Simulation summary

crystal  space group  method  result
Mo2Rh3Zn  P4/mmm, tetragonal  r²SCAN  ε2^inter(0.5 eV) 47; ε2^inter(0.75 eV) 40; ε2^inter(1 eV) 40; ε2^inter(1.25 eV) 39; ε2^inter(1.5 eV) 46; ε2^inter(2 eV) 36
YbPt3Ga2  P6/mmm, hexagonal  r²SCAN  formation enthalpy -0.95 eV/atom
La6ScZn2  C2/m, monoclinic  r²SCAN  ⟨q_Bader⟩(La) 0.32 e; ⟨q_Bader⟩(Sc) 1.07 e; ⟨q_Bader⟩(Zn) -1.49 e
Zr6BSb2  P-62m, hexagonal  r²SCAN  bare intraband plasma frequency ħω_p 2.12 eV; smallest eigenvalue of the unscreened plasma frequency tensor 1.16 eV; lowest bulk plasmon energy 17.18 eV; fraction of incident sunlight absorbed by an opaque specimen 46 %; T_vis of a 10 nm film 27 %; spectral width of the hyperbolic regime 0.00 eV
AgSnNb2S4  P-3m1  r²SCAN  bare intraband plasma frequency ħω_p 3.46 eV; smallest eigenvalue of the unscreened plasma frequency tensor 1.66 eV; lowest bulk plasmon energy 19.80 eV; fraction of incident sunlight absorbed by an opaque specimen 58 %; T_vis of a 10 nm film 45 %; spectral width of the hyperbolic regime 0.33 eV
Ca3Fe2W2O12  Pm, monoclinic  HSE06  maximum absolute site-projected moment within Fe spheres 4.05 Bohr magnetons; maximum absolute site-projected moment within O spheres 0.11 Bohr magnetons
LiHg2GaCl4  Fddd, orthorhombic  r²SCAN+rVV10  band center ε_3p − E_VBM of occupied Cl states -3.37 eV
Hg2TeI  Ima2, orthorhombic  r²SCAN+rVV10  reflectance dip wavelength 610 nm; R at the reflectance dip 32 %
Pd3Cu2Ag  P4/mmm, tetragonal  r²SCAN  ε2^inter(3 eV) 10; ε2^inter(5 eV) 5.2
Y2Rh3Ir  R-3m, rhombohedral  r²SCAN  unscreened plasma frequency 3.36 eV; rms Fermi velocity ⟨v_F²⟩^(1/2) 4.05 ×10⁵ m/s; ρλ 18.3 ×10⁻¹⁶ Ω m²; lowest plasma frequency ωp 3.32 eV; largest principal value of ωp 3.44 eV; resistivity scaling figure of merit ρλ for the best axis 17.4 ×10⁻¹⁶ Ω m²
C4H4IN3  Cmce, orthorhombic  r²SCAN+rVV10  electron effective mass 2.70 mₑ
CaAl2TiO6  C2/c, monoclinic  r²SCAN  mean Bader atomic volume of calcium 12.4 Å3; mean Bader atomic volume of aluminum 3.4 Å3; mean Bader atomic volume of titanium 8.4 Å3; mean Bader atomic volume of oxygen 16.2 Å3